low-density amorphous InGaZnO4 (4.75 g/cm³), O atom (neighbours Ga at 1.83 Å (which has 4 O), Zn at 1.94 Å (4 O), In at 2.06 Å (4 O); 2.85 Å from the defect) at an O vacancy (charge +1; the missing O was bonded to 1 In, 1 Ga and 1 Zn; nearest metals In at 1.7 Å, Zn at 1.9 Å, Ga at 2.7 Å, Zn at 2.9 Å and Zn at 3.6 Å); r2SCAN meta-GGA (remark: not checked against measurements; a learned potential made the glass; this form is never the stable one in HSE06); ¹⁷O isotropic hyperfine coupling constant: -45.5 MHz; smallest-magnitude ¹⁷O A-tensor principal component: -37.7 MHz; intermediate-magnitude principal component of the oxygen-17 hyperfine interaction: -37.8 MHz; ¹⁷O hyperfine tensor eigenvalue of greatest magnitude: -61.2 MHz